Computed values

The Ca–Zn complex (Ca(Al)–Zn(Al)) in 2H-aluminum nitride (charge +1, spin 3/2, about Cs symmetry, nucleus: Al with 4 N at 1.85 to 1.95 Å, 1.95 Å from the atom with the most spin, mean of 2 alike) was studied in r2SCAN on HSE06 geometries (remark: a state with opposed spins is lower; the ground state is unsure; the isotropic part lacks core polarization), where its isotropic hyperfine parameter a for ²⁷Al equals -7.21 MHz and its ²⁷Al dipolar hyperfine coupling b (A∥ = a_iso + 2b) equals 0.21 MHz.